MoO₂Cl₂* dissociation to MoOCl₂* + O* on Cl/Mo(110) with 8.0 Cl atoms/nm², 1.12 nm² cell / harmonic transition-state theory on r²SCAN+rVV10//rev-vdW-DF2 (remark: the same calculation in rev-vdW-DF2 missed its lab check on clean surfaces' barriers; the saddle has no imaginary mode on a rigid slab; the layer rearranges into a higher form than its reference, and a lower one may exist; may be too fast, as any rise to the separated fragments isn't counted) / log10 of the reactive uptake coefficient at 300 °C, excluding site blocking by the layer 0.0
reaction Ru(cymene)(chd)* → Ru(cymene)* + chd* on Ru(0001) precovered with 0.6 cymene per nm², 1.59 nm² cell, chd: 1,3-cyclohexadiene, cymene: p-cymene / harmonic transition-state theory on RPBE//rev-vdW-DF2 (remark: DFT didn't follow the whole path; the saddle is mainly another motion than the bond's breaking; may be too fast, as any rise to the separated fragments isn't counted) / log10 of the reactive uptake coefficient at 300 °C, excluding site blocking by the layer -52.3